Computed values

Calculations on Li1 Pt7 (space group Fm-3m, No. 225) with r2SCAN with the coupling to phonons yield an electronic heat capacity coefficient γ_el (r2SCAN functional) of 32.57 mJ/(mol K²).

With r2SCAN with the coupling to phonons, we obtain for Au1 Ga3 Nd1 (space group I4mm, No. 107) an electronic heat capacity coefficient γ_el (r2SCAN functional) of 3.61 mJ/(mol K²).

With r2SCAN with the coupling to phonons, we obtain for Al1 Cu2 (space group Cmcm, No. 63) an electronic heat capacity coefficient γ_el (r2SCAN functional) of 2.50 mJ/(mol K²).

Calculations on As2 Pa1 (space group P4/nmm, No. 129) with r2SCAN with the coupling to phonons yield an electronic heat capacity coefficient γ_el (r2SCAN functional) of 5.21 mJ/(mol K²).

Calculations on N4 Ti3 Zr1 (space group Cmmm, No. 65) with r2SCAN with the coupling to phonons yield an electronic heat capacity coefficient γ_el (r2SCAN functional) of 14.02 mJ/(mol K²).

Calculations on Nb1 P1 S1 (space group Immm, No. 71) with r2SCAN with the coupling to phonons yield an electronic heat capacity coefficient γ_el (r2SCAN functional) of 4.82 mJ/(mol K²).

Calculations on C2 Nb1 Th1 (space group R-3m, No. 166) with r2SCAN with the coupling to phonons yield an electronic heat capacity coefficient γ_el (r2SCAN functional) of 6.18 mJ/(mol K²).

Calculations on ThSbTe (space group P4/nmm) with r2SCAN with the coupling to phonons yield an electronic heat capacity coefficient γ_el (r2SCAN functional) of 4.28 mJ/(mol K²).

Calculations on Ga7 Pt3 (space group Im-3m, No. 229) with r2SCAN with the coupling to phonons yield an electronic heat capacity coefficient γ_el (r2SCAN functional) of 6.79 mJ/(mol K²).

With r2SCAN with the coupling to phonons, we obtain for Sc3Ni2 (space group I4/mmm) an electronic heat capacity coefficient γ_el (r2SCAN functional) of 12.33 mJ/(mol K²).

Calculations on PrRe2Si2 (space group Imma) with r2SCAN with the coupling to phonons yield an electronic heat capacity coefficient γ_el (r2SCAN functional) of 4.33 mJ/(mol K²).

Calculations on Hf1 W7 (space group P4/mmm, No. 123) with r2SCAN with the coupling to phonons yield an electronic heat capacity coefficient γ_el (r2SCAN functional) of 8.52 mJ/(mol K²).

Calculations on Zr3Co3In (space group Cmcm) with r2SCAN with the coupling to phonons yield an electronic heat capacity coefficient γ_el (r2SCAN functional) of 14.05 mJ/(mol K²).

Calculations on La3 Os1 (space group Pnma, No. 62) with r2SCAN with the coupling to phonons yield an electronic heat capacity coefficient γ_el (r2SCAN functional) of 24.57 mJ/(mol K²).

Calculations on Bi1 Sc2 Te1 (space group Pbcm, No. 57) with r2SCAN with the coupling to phonons yield an electronic heat capacity coefficient γ_el (r2SCAN functional) of 5.55 mJ/(mol K²).

With r2SCAN with the coupling to phonons, we obtain for AuCu3-type ScIn3 (space group Pm-3m, No. 221) an electronic heat capacity coefficient γ_el (r2SCAN functional) of 7.95 mJ/(mol K²).

Calculations on LaPd2Al3 (space group P6/mmm) with r2SCAN with the coupling to phonons yield an electronic heat capacity coefficient γ_el (r2SCAN functional) of 8.80 mJ/(mol K²).

Calculations on ScTi4N5 (space group C2/m) with r2SCAN with the coupling to phonons yield an electronic heat capacity coefficient γ_el (r2SCAN functional) of 13.38 mJ/(mol K²).

With r2SCAN with the coupling to phonons, we obtain for Al4 Ba1 Sm1 (space group F-43m, No. 216) an electronic heat capacity coefficient γ_el (r2SCAN functional) of 9.23 mJ/(mol K²).

Calculations on Hf5TaC4 (space group C2/m) with r2SCAN with the coupling to phonons yield an electronic heat capacity coefficient γ_el (r2SCAN functional) of 18.27 mJ/(mol K²).

With r2SCAN with the coupling to phonons, we obtain for Cs2 Te6 Th3 (space group C2/m, No. 12) an electronic heat capacity coefficient γ_el (r2SCAN functional) of 35.61 mJ/(mol K²).

Calculations on HfZr4O (space group C2/c) with r2SCAN with the coupling to phonons yield an electronic heat capacity coefficient γ_el (r2SCAN functional) of 10.44 mJ/(mol K²).

Calculations on Ba2 Ca1 Ge2 N2 (space group P21/m, No. 11) with r2SCAN with the coupling to phonons yield an electronic heat capacity coefficient γ_el (r2SCAN functional) of 3.37 mJ/(mol K²).

Calculations on Ca1 Ir1 Sn1 (space group Pnma, No. 62) with r2SCAN with the coupling to phonons yield an electronic heat capacity coefficient γ_el (r2SCAN functional) of 5.19 mJ/(mol K²).